| Formula | Symmetry | Case | Theory | Lattice constant a [Å] | Lattice constant c [Å] | Density [g/cm³] | Mean distance to the nearest neighbour [Å] | Shortest distance from P to its first shell of neighbours [Å] | Longest distance from P to its first shell of neighbours [Å] |
|---|---|---|---|---|---|---|---|---|---|
| ordered GaP$_{0.25}$As$_{0.75}$ | I-42m | -3% biaxial strain in the (001) plane | PBE | 5.515 | 11.65 | 5.011 | 2.404 | 2.375 | 2.375 |